Calculated properties

- AlBN2 in P-3m1, No. 164: LDA calculated smallest direct gap 2.032 eV
- ScPdSn in F-43m, No. 216, using the ThPdSn cell parameters: MACE-MPA-0 (machine-learned potential) (remark: without LO-TO splitting) highest zone-center phonon frequency 139 cm-1
- SnWO5 in Pmc21, No. 26: PBEsol volume 16.4 Å³/atom
- Ba2AgSb in Fm-3m, +3% biaxial strain in the (001) plane: TPSS energy relative to the unstrained cell 12.33 meV/atom, mean in-plane stress, positive in tension 1.801 GPa
- Sb2Se2Te, two-dimensional crystal, biaxially strained in plane by +1.5%: HSE06+D3(BJ) (remark: doubtful) ionization energy 5.87 eV
- SnAsBr in P3m1, No. 156: r2SCAN+rVV10 (remark: without LO-TO splitting) highest zone-center phonon frequency 216 cm-1
- Ti5CN4 in Immm, No. 71, under uniaxial strain of -2.4% in the [001] direction: PBE lattice constant a 3.039 Å, lattice constant b 4.275 Å, lattice constant c 14.74 Å, density 5.332 g/cm³, mean distance to the nearest neighbour 2.110 Å, shortest distance from N to its first shell of neighbours 2.107 Å
- SnTiS2Se2 in P3m1, No. 156: PBE+D3(BJ) volume 21.3 Å³/atom
- gamma-MoC, at a pressure of 9 GPa: LDA density of states within about 0.2 eV of the Fermi level 0.203 states/eV per atom, mean Fermi velocity 5.893 10⁵ m/s
- Ti3V2Si3 in P63/mcm, No. 193, under biaxial strain of -1.5% in the (10-10) plane: r²SCAN density of states within about 0.4 eV of the Fermi level 0.602 states/eV per atom, energy relative to the unstrained cell 6.947 meV/atom, mean in-plane stress, positive in tension -5.306 GPa
- β-Si3N4, ε_biax = +2% in the (0001) plane, all other strains zero: HSE06@PBE calculated smallest direct gap 5.994 eV; vs experimental value: unstrained Si3N4 (c (cubic), Fd-3m): band gap = 4.8 eV
- Sc3AlN4 in Pm, -2% biaxial strain in the (010) plane: PBE longest distance from Sc to its first shell of neighbours 2.254 Å, strain normal to the (010) plane 2.431 %